Formula, Symmetry, Functional, Result
Sr₂CuO₆H₆, P2₁/c, r2SCAN+U, mean spins with what they induce (Cu) 1 μB
RuAc₂LiO₆, C2/m, DFT (r2SCAN), mean spins with what they induce (Ru) 2.92 μB
ReCs₂I₅Br, I4mm, r2SCAN+rVV10, mean spins with what they induce (Re) 3 μB
PdFe₃Cu₂O₈, R3̄m, DFT (r2SCAN), mean spins with what they induce (Fe) 4.65 μB
IrBiLi₂O₆, R3, DFT (r2SCAN), mean spins with what they induce (Ir) 1.99 μB
MgCa₂Ge₂, P4/mbm, DFT (r2SCAN), mean spins with what they induce (Ca) 0.14 μB; mean spins with what they induce (Mg) 0.12 μB
ScTi2In, Ama2, DFT (r2SCAN), mean spins with what they induce (Sc) 0.55 μB
IrPr₃O₇, Cmcm, DFT (r2SCAN), mean spins with what they induce (Ir) 2 μB